r²SCAN+rVV10 run on (010) orthorhombic Pd₃PtInAl surface (space group Pmn2₁, orthorhombic) finished: workfunction = 4.43 eV